DFT results

CH2OH* on Rh(211) at an EtCp precoverage of 1.7 nm⁻², 1.78 nm² surface supercell by r2SCAN+rVV10//rev-vdW-DF2 (remark: the same calculation in rev-vdW-DF2 missed its lab check on clean surfaces; the slab's lower magnetic state isn't used) → reaction energy to form it from the gases CH4, H2O and H2 0.62 eV
OC(O)CC(O)O adsorbed on Ir(100) by RPBE//rev-vdW-DF2 (remark: the same calculation in rev-vdW-DF2 missed its lab check) → reaction energy to form it from the gases H2O, CH4 and H2 6.43 eV